DFT results

| Formula | Space group | Functional | Remark | Mixing enthalpy with respect to Pc Mg2SnGeN4 and Pc Mg2SnSiN4 [meV per atom] |
|---|---|---|---|---|
| Mg4Sn2SiGeN8 | P1 | LDA | doubtful: it includes the strain energy of another functional's geometry | 1.960 |